Computed values

| formula | space group | theory | result |
|---|---|---|---|
| Li2C2 | Immm | r²SCAN | hole effective mass along the b axis 0.94 m0; hole effective mass along the c axis 6.0 m0; hole mass along the a-axis 6.2 m0 |
| Bi$_{2}$MgVO$_{6}$ | P2$_{1}$/c | r²SCAN+U | electron m* at 19° relative to the c axis 2.1 m0; m$_{e}$* along b 2.6 m0; electron effective mass at 19° from the normal to the bc plane 10 m0 |
| ZnTe | Pmmn | r²SCAN+rVV10 | 3d-projected electron count per Zn site in the occupied bands 10; centroid of the occupied Zn 3d PDOS (E$_{VBM}$ = 0) -6.99 eV; 5s-projected electron count per Te site in the occupied bands 1.9; centroid of the occupied Te 5s PDOS (E$_{VBM}$ = 0) -11.14 eV; 5p-projected electron count per Te site in the occupied bands 5.0; centroid of the occupied Te 5p PDOS (E$_{VBM}$ = 0) -2.40 eV |
| Co$_{2}$P | Pm | r²SCAN | d$_{NN}$(Co–P) 2.11 Å |
| Y$_{2}$InAl | Amm2 | r²SCAN | volume-specific absorption cross-section σ$_{abs}$/V of a small sphere in H₂O (400–700 nm) 22 μm²/μm³; volume-specific absorption cross-section σ$_{abs}$/V of a small sphere in H₂O (700–1350 nm) 7.3 μm²/μm³ |
| Nb$_{4}$FeP | P4/mcc | r²SCAN | net magnetic moment μ 0.21 μB per atom |
| Y$_{4}$Se$_{7}$ | P$\bar{4}$2m | r²SCAN | wavelength of the reflectance dip 660 nm; minimum reflectance of the dip 13 % |
| Ta$_{4}$NiAs | I422 | r²SCAN | bulk modulus B$_{0}$ 231 GPa |